formula	space group	functional	heat of formation [eV per atom]
BiAsS3	R3m, no. 160	rVV10	-0.31